When V<sub>Zn</sub>–Li<sub>Zn</sub> in B4 zinc(II) oxide (charge -1, spin 1, about C1 symmetry, nucleus: Zn with 4 O at 1.93 to 2.01 Å, 3.97 Å from the atom with the most spin) is calculated with hybrid DFT (HSE06) (remark: the isotropic part lacks core polarization), the ⁶⁷Zn isotropic hyperfine interaction A<sub>iso</sub> is -8.94 MHz and the b(⁶⁷Zn) (hyperfine convention A∥ = a + 2b) is 1.06 MHz.